Calculated properties

| Formula | Space group | System | Method | Result |
|---|---|---|---|---|
| RhFeBaAs$_{2}$ | I-4m2, no. 119 | - | r2SCAN | a-axis length 4.007 Å; lattice constant c 12.82 Å |
| La$_{5}$Ca(110) | P4/mmm, no. 123 | slab thickness = 10.3 Å | r2SCAN | γ$_{surf}$ 0.72 J m⁻² |
| Mg2RhCoSb2 | Ibam | - | r2SCAN | a-axis length 6.092 Å; lattice parameter b 12.39 Å; lattice constant c 6.015 Å; calculated density 6.641 g/cm3; avg. NN distance r$_{NN}$ 2.655 Å; average bond length from Rh to its 12 closest atoms 2.823 Å |
| 1T-TiSe$_{2}$ | P-3m1, no. 164 | - | r2SCAN+D3(BJ) | N(E) within ~0.4 eV of E$_{F}$ 0.272 states/eV per atom |